{"formula": "unsupported 8-cation-layer (101) slab cleaved from ferroelectric o-ZrO₂ (Pca21)", "case": "polar axis c, with 1 × (O added as a peroxide) on each face per 37 Å² cell", "xc": "r²SCAN+rVV10", "remark": "not checked against measurements; it may have no barrier to the lower form; only metastable; the k-mesh can miss a band edge", "ionization potential of the positively poled surface [eV]": 3.93, "IP on the negative side of the polarization [eV]": 6.81, "Eea (positively polarised face) [eV]": 2.30, "electron affinity (EA) on the face with negative polarisation charge [eV]": 5.17, "calculated band-gap energy (counting any surface states) [eV]": 1.63}